r²SCAN gives the (100) CaIrNiP2 surface (I-4m2, #119) (thickness t = 7.9 Å) a mean density of states in a window of roughly ±0.2 eV centred on EF of 0.408 states/eV per atom.
rev-vdW-DF2 gives a V(S)× center in tungsten sulfoselenide (WSeS) (P-6m2, #187) (24-atom simulation cell, with respect to the elemental phases) a formation enthalpy of 3.67 eV.
r2SCAN+D3(BJ) predicts that a V(Cl)× center in LiAgCl2 (I-42d, #122) (supercell of 32 atoms) (remark: doubtful) has a calculated largest spacing between adjacent energy levels near the Fermi level of 1.260 eV.
HSE06 gives a Zn(Cu) center in Cu2GeS2Se (Imm2, #44) (1/10 substitution) a substitution energy E_sub of -0.09 eV.
HISS predicts that a Lu(Ca) center in calcium tungstate (CaWO4) (C2/c, #15) (1/4 substitution) has a calculated largest spacing between adjacent energy levels near the Fermi level of 3.585 eV, a calculated gap between the highest occupied and lowest unoccupied levels of 1.897 eV and a M_tot per cell of 1 μ_B.
vdW-DF3-opt2 gives a Hf(i)× center in HfNi2Si3 (C2/m, #12) (supercell of 48 atoms) a mean density of states in a window of roughly ±0.4 eV centred on EF of 0.427 states/eV per atom.
PBEsol predicts that Ca2MgTe3 (Immm, #71) has an E_form of -1.35 eV/atom.
r²SCAN predicts that a He(i)× center in RuCoPbO6 (P312, #149) (27-atom simulation cell, with respect to the elemental phases) has a formation enthalpy of 0.90 eV.
PBEsol gives In3Ga2As2Sb3 (R3m) a volume of 29.6 Å³ per atom.
PBEsol gives a Pd(Pt) center (next to 3 Ni and 9 Pt) in Co3Pt3Ni (R3m, #160) (16.7% Pd substitution) a mean density of states in a window of roughly ±0.4 eV centred on EF of 1.179 states/eV per atom, a near-EF spin polarization of -54.65 %, a M_tot per cell of 13.78 μ_B and a largest on-site spin moment of 1.939 μ_B.
MS-PBEl predicts that a Pb(Ag) center in silver aluminum selenide (AgAlSe2) (P-4m2, #115) (1/8 substitution) (remark: doubtful: it includes the strain energy of another functional's geometry) has a substitution energy E_sub of 1.64 eV.
LDA gives Ca2CuNiSi4 (Imm2) a mean density of states in a window of roughly ±0.4 eV centred on EF of 0.286 states/eV per atom.
HSE06 predicts that the (100) surface of CdHg2SeTe2 (Cmc21) (20.2 Å film) has a calculated smallest valence-to-conduction band gap at the same k-point of 1.066 eV.
r2SCAN+rVV10 gives the (010) In3Al2N2P3 surface (Imm2, #44) (thickness t = 3.8 Å) a surface energy σ of 0.90 J m⁻².
PBEsol gives the (10-10) La3RuIn surface (P6_3/mmc, #194) (thickness t = 13.0 Å) a vacuum work function of 2.98 eV.
PBEsol gives a Sn(Ge) center in Ti4GeN2 (Cmcm, #63) (1/6 substitution) a substitution energy E_sub of 1.44 eV.
r²SCAN gives the (110) BaY2Ag3 surface (P4/mmm, #123) (thickness t = 10.5 Å) a vacuum work function of 2.84 eV.
MS0 gives Au substituting for Rh (site 1 of 3) in La2Rh5B4 (Fmmm) (1 in 15) a mean density of states in a window of roughly ±0.4 eV centred on EF of 0.356 states/eV per atom.
vdW-DF gives PtPd3P (C2/m) (remark: doubtful: it includes the strain energy of another functional's geometry) an E_form of -0.24 eV/atom.
LDA predicts that the (100) surface of MgCd4Se5 (I-4) (4.8 Å film) has an electron affinity (EA) of 4.48 eV.
PBEsol predicts that the (110) CoAg3Cu2 surface (C2/m, #12) (thickness t = 10.3 Å) has a vacuum work function of 4.37 eV.
PBEsol gives Ti4GaC2Se (P-6m2, #187) a second-order elastic constant C33 of 297.5 GPa, a second-order elastic constant C44 of 128.9 GPa, a polycrystalline Poisson's ratio ν (Hill average) of 0.190, a longitudinal sound velocity vl (polycrystalline) of 7.538 km/s, an isotropic aggregate VS of 4.662 km/s and a θD from the mean sound velocity of 647.5 K.
rVV10 gives an As(Te) center (site 4 of 4) in HfSnS2Te2 (P3m1, #156) (1/12 substitution) a substitution energy E_sub of 0.65 eV.
PET-OMAD-S+D3(BJ) (machine-learned potential) gives a two-dimensional crystal of TaMoReS6 (Cm, #8) (1 layer thick) an E_form of -0.87 eV/atom.